Simulation summary

Calculations on Zn-site Ni (Ni_Zn) in Cd1 Mg1 O4 Zn2 (Amm2) (1-in-8 replacement) with PBEsol+U yield a total spin moment m_s of the cell of 2 Bohr magnetons and a highest spin magnetic moment among all atomic sites of 1.752 Bohr magnetons.
With r²SCAN+rVV10, we obtain for Ba-site Na (Na_Ba) in Ag1 Ba1 Cr1 Te3 (P2₁/m) (1-in-4 replacement) (remark: doubtful: the moment doesn't fit the electron count, so bands are partly filled on this k-mesh) a total spin moment m_s of the cell of 11.61 Bohr magnetons and a highest spin magnetic moment among all atomic sites of 3.369 Bohr magnetons.
Calculations on P-site Ge (Ge_P) in Cd2 Cs1 P2 Rb1 (P3̄m1) (1-in-8 replacement) with MS1 (remark: doubtful: the moment doesn't fit the electron count, so bands are partly filled on this k-mesh) yield a total spin moment m_s of the cell of 0.558 Bohr magnetons and a highest spin magnetic moment among all atomic sites of 0.111 Bohr magnetons.
With DFT-PBEsol, we obtain for neutral antisite Te on the Sb sublattice (Te_Sb) in a sheet of Bi1 Sb1 Sn1 Te4 (28 atoms/cell) (remark: doubtful: the moment doesn't fit the electron count, so bands are partly filled on this k-mesh) a total spin moment m_s of the cell of 0.546 Bohr magnetons and a highest spin magnetic moment among all atomic sites of 0.148 Bohr magnetons.
Calculations on Si-site Ag (Ag_Si) in B20 cobalt monosilicide (3.12% Ag doping) with DFT (r2SCAN) (remark: doubtful: the moment doesn't fit the electron count, so bands are partly filled on this k-mesh) yield a total spin moment m_s of the cell of 3.976 Bohr magnetons and a highest spin magnetic moment among all atomic sites of 0.721 Bohr magnetons.
Calculations on a neutral Cr-on-Ti antisite in Cr2TiHf2N5 (R-3m) (40-atom cell) with hybrid DFT (HSE06) (remark: doubtful) yield a total spin moment m_s of the cell of 23.72 Bohr magnetons.
Calculations on Bi substituting for S in Cd3STe2 (P3m1) (1 in 4) with DFT-PBEsol (remark: doubtful) yield a total spin moment m_s of the cell of 0.222 Bohr magnetons and a highest spin magnetic moment among all atomic sites of 0.048 Bohr magnetons.
Calculations on a neutral Ni interstitial in GdNiBi (F-43m) (24-atom cell) with hybrid DFT (HSE06) (remark: doubtful) yield a total spin moment m_s of the cell of 56.25 Bohr magnetons and a highest spin magnetic moment among all atomic sites of 6.936 Bohr magnetons.
With rVV10+U, we obtain for S-site Cl (Cl_S) (site 1 of 2) in chromium disulfide (CrS₂) (R3m) (1-in-32 replacement) a total spin moment m_s of the cell of 33 Bohr magnetons and a highest spin magnetic moment among all atomic sites of 2.864 Bohr magnetons.
Calculations on a neutral As vacancy (site 3 of 5) in In3Al3As5Sb (P3m1) (36-atom cell) with B3LYP (remark: doubtful) yield a total spin moment m_s of the cell of 0.500 Bohr magnetons and a highest spin magnetic moment among all atomic sites of 0.057 Bohr magnetons.
Calculations on Ir substituting for W in WO3 (P-421m) (1 in 8) with optB88-vdW (remark: doubtful: the moment doesn't fit the electron count, so bands are partly filled on this k-mesh) yield a total spin moment m_s of the cell of 2.347 Bohr magnetons and a highest spin magnetic moment among all atomic sites of 0.902 Bohr magnetons.
With DFT (r2SCAN), we obtain for Sb substituting for Se in CdZn7S7Se (P3m1) (1 in 4) (remark: doubtful: the moment doesn't fit the electron count, so bands are partly filled on this k-mesh) a total spin moment m_s of the cell of 0.778 Bohr magnetons and a highest spin magnetic moment among all atomic sites of 0.215 Bohr magnetons.
Calculations on Ga-site vanadium (site 2 of 2) in gamma-gallium selenide (7.14% V doping) with hybrid DFT (HSE06) yield a total spin moment m_s of the cell of 2 Bohr magnetons and a highest spin magnetic moment among all atomic sites of 1.988 Bohr magnetons.
Calculations on Mg substituting for In in InAl4AsSb4 (R3m) (1 in 4) with DFT (r2SCAN) (remark: doubtful: the moment doesn't fit the electron count, so bands are partly filled on this k-mesh) yield a total spin moment m_s of the cell of 0.556 Bohr magnetons and a highest spin magnetic moment among all atomic sites of 0.072 Bohr magnetons.
Calculations on a neutral missing O atom (v_O) (site 7 of 8) in Fe2 Mg1 O8 P2 (P1) (26 atoms/cell) with LDA+U yield a total spin moment m_s of the cell of 16 Bohr magnetons and a highest spin magnetic moment among all atomic sites of 3.620 Bohr magnetons.
With TM, we obtain for As substituting for S (next to 2 Cd and 2 Zn) in CdZn2S3 (P31m) (1 in 18) a total spin moment m_s of the cell of 1 Bohr magnetons and a highest spin magnetic moment among all atomic sites of 0.238 Bohr magnetons.